DFT results

GGA-PBEsol gives ordered Sn0.25Si0.25Ge0.5 (space group R3m, rhombohedral) a lattice constant a of 4.115 Å, a lattice constant c of 20.25 Å, a density of 4.902 g/cm³, a mean distance to the nearest neighbour of 2.458 Å, a shortest distance from Sn to its first shell of neighbours of 2.576 Å and a longest distance from Sn to its first shell of neighbours of 2.645 Å.

r²SCAN predicts that B2 Ga1 Rh2 (space group I4/mmm, tetragonal) has a lattice constant a of 3.009 Å, a lattice constant c of 12.23 Å, a density of 8.913 g/cm³ and a mean distance to the nearest neighbour of 2.234 Å.